hybrid DFT (HSE06) run on SrMg₄Ga₂ (100) [Cmmm], 9.0 Å film finished: electron work function = 3.3 eV
HISS run on VTaCSe₂, Br at the Se position (Br(Se)) (next to 3 Ta) in a sheet, 25% Br (remark: doubtful) finished: electron work function = 4.4 eV